additional potassium atom in the amorphous Al2O3 matrix, charge state q = +1, arithmetic mean over cells by r2SCAN+rVV10 on r2SCAN geometries (remark: not checked against measurements; a learned potential made the glass; a lower path may be missing) -> energy barrier to migrate 10 Å from the most stable site 4.10 eV
extra Rh atom in OSG (SiCOH) with a methyl group on every Si, charge state q = 0, arithmetic mean over cells by DD-PBE0 on r2SCAN geometries (remark: not checked against measurements; the glass is a bond-switching model) -> energy barrier to migrate 10 Å from the most stable site 1.00 eV
additional silver atom in the amorphous As2Se3 matrix, charge state q = +1, arithmetic mean over cells by HSE06 on r2SCAN geometries (remark: the same calculation in r2SCAN missed its lab check; a learned potential made the glass; the guest binds to a flaw of the glass in some cells) -> energy barrier to migrate 10 Å from the most stable site 0.59 eV
an extra La atom in organosilicate glass (SiCOH) with one methyl group to each Si, charge +1, mean over cells by DD-PBE0 on r2SCAN geometries (remark: not checked against measurements; the glass is a bond-switching model; charge or spin leaves the guest in some cells; a saddle is unconfirmed; a lower path may be missing) -> energy barrier to migrate 10 Å from the most stable site 4.10 eV
an extra Cu atom in borophosphosilicate glass with three B and two P to 14 Si, charge +1, mean over cells by DD-PBE0 on r2SCAN geometries (remark: not checked against measurements; the glass is a bond-switching model; a lower path may be missing) -> energy barrier to migrate 10 Å from the most stable site 1.80 eV
additional ruthenium atom in the amorphous Ta2O5 matrix, charge state q = +3, arithmetic mean over cells by PBEsol on r2SCAN geometries (remark: not checked against measurements; a learned potential made the glass; a lower path may be missing) -> energy barrier to migrate 10 Å from the most stable site 2.47 eV
rhodium interstitial in hydrogenated SiCN glass, 39 at.% hydrogen, charge state q = +1, arithmetic mean over cells by PBEsol on r2SCAN geometries (remark: not checked against measurements; the glass is a bond-switching model; a lower path may be missing) -> energy barrier to migrate 10 Å from the most stable site 2.68 eV
additional iridium atom in the amorphous HfO2 matrix, charge state q = +1, arithmetic mean over cells by HSE06 on r2SCAN geometries (remark: not checked against measurements; a learned potential made the glass; a lower path may be missing) -> energy barrier to migrate 10 Å from the most stable site 4.00 eV